DFT results

formula & symmetry & functional & average linear CTE at room temperature (r2SCAN) [10⁻⁶/K] & average linear thermal expansion coefficient from 300 to 1000 K calculated with r2SCAN [10⁻⁶/K] & average Grüneisen parameter at room temperature (r2SCAN) & r2SCAN thermal pressure coefficient at room temperature [MPa/K] \\
\hline
orthorhombic HfZrNbAl & Amm2, orthorhombic & r2SCAN, quasi-harmonic to first order & 7.9 & 8.5 & 1.40 & 2.86 \\